Calculations on the etch step Cl2(g) → Cl (on a further Si) + Cl (on a further Si), with the surface's Si-Si and Si-Si parted, and Si-H formed (the first reaction of Cl2 near the Si-Si back bond of (*Si)2SiCl2; once the site has reacted with 1 HCl) on Si(111) terminated with one H per outermost Si atom (1.15 nm² supercell) with transition-state theory on r²SCAN+rVV10 (remark: this method missed its lab check on barriers; another bond may react more easily) yield a log10 of the pseudo-first-order rate constant in s⁻¹ per free site, from the gas at 1 Torr and 25 °C of -3.7, a log10 of the pseudo-first-order rate constant in s⁻¹ per free site, from the gas at 1 Torr and 250 °C of -0.7, a log10 of the pseudo-first-order rate constant in s⁻¹ per free site, from the gas at 1 Torr and 600 °C of 1.1, a log10 of the rate constant (s⁻¹) from the adsorbed state at 25 °C of 2.3, a log10 of the rate constant (s⁻¹) from the adsorbed state at 250 °C of 6.8 and a log10 of the rate constant (s⁻¹) from the adsorbed state at 600 °C of 9.3. With transition-state theory on rev-vdW-DF2//r²SCAN+rVV10, we obtain for the reaction Sn-O-H* + ZnEt2 → Sn-O-ZnEt* + C2H6 (next cycle's ligand exchange; following O-H* + SnCl4 → O-SnCl3* + HCl and then O-SnCl3* + H2O → O-SnCl2(OH)* + HCl and then O-SnCl2(OH)* + H2O → O-SnCl(OH)2* + HCl and then O-SnCl(OH)2* + H2O → O-Sn(OH)3* + HCl; the grafted Sn is bonded to one O and one OH of the surface) on α-cristobalite SiO₂(101) at a hydroxyl coverage of 4.9 nm⁻² (one OH per silanol Si) (cell area 1.63 nm²) (remark: r2SCAN+rVV10 missed its lab check on barriers; the starting surface has a lower form) a log_10 r for barrier crossing from the gas phase (r in s⁻¹ per unoccupied site, p = 1 Torr, T = 100 °C) of 1.7, a log_10 r for barrier crossing from the gas phase (r in s⁻¹ per unoccupied site, p = 1 Torr, T = 200 °C) of 1.5, a log_10 r for barrier crossing from the gas phase (r in s⁻¹ per unoccupied site, p = 1 Torr, T = 300 °C) of 1.4, a log_10 r for barrier crossing from the gas phase (r in s⁻¹ per unoccupied site, p = 1 Torr, T = 400 °C) of 1.4, a log10 of the rate constant (s⁻¹) for reaction from the adsorbed state at 100 °C of 5.8 and a log10 of the rate constant (s⁻¹) for reaction from the adsorbed state at 200 °C of 7.3. With transition-state theory on rev-vdW-DF2//r²SCAN+rVV10, we obtain for the reaction N-H* + InMe3 → N-InMe2* + CH4 (first ligand exchange) on amorphous Si3N4 with 4.3 NH2 and 4.3 NH per nm² (1.16 nm² cell) (remark: r2SCAN+rVV10 missed its lab check on barriers; its edge-sharing tetrahedra may be unusually reactive; one patch of a glass that a learned potential made) a log_10 r for barrier crossing from the gas phase (r in s⁻¹ per unoccupied site, p = 1 Torr, T = 200 °C) of 0.9, a log_10 r for barrier crossing from the gas phase (r in s⁻¹ per unoccupied site, p = 1 Torr, T = 300 °C) of 0.8, a log_10 r for barrier crossing from the gas phase (r in s⁻¹ per unoccupied site, p = 1 Torr, T = 400 °C) of 0.8, a log10 of the rate constant (s⁻¹) for reaction from the adsorbed state at 100 °C of 0.1, a log10 of the rate constant (s⁻¹) for reaction from the adsorbed state at 200 °C of 2.9 and a log10 of the rate constant (s⁻¹) for reaction from the adsorbed state at 300 °C of 4.7. With transition-state theory on rev-vdW-DF2//r²SCAN+rVV10, we obtain for the reaction GeH3SiH3(g) + H* → SiH3* + GeH4(g) (exchange with a surface group; the two bonds swap partners) at a surface Ge atom on H-covered Ge(111) (1.25 nm² cell) (remark: not checked against measurements) a lg(r/s⁻¹) per free surface site, gas → TS, 1 Torr, 300 °C of -13.1, a lg(r/s⁻¹) per free surface site, gas → TS, 1 Torr, 400 °C of -10.7, a lg(r/s⁻¹) per free surface site, gas → TS, 1 Torr, 500 °C of -8.9, a log10 of the rate constant in s⁻¹ from the adsorbed state at 300 °C of -4.0 and a log10 of the rate constant in s⁻¹ from the adsorbed state at 400 °C of -1.5.